DFT results

rhombohedral KNpS<sub>2</sub> (R-3m) was studied in r²SCAN+rVV10, where its cell volume per atom equals 27 Å^3/atom.

tetragonal CrMn<sub>2</sub>Rh (P4/mmm) was studied in r²SCAN, where its cell volume per atom equals 14 Å^3/atom.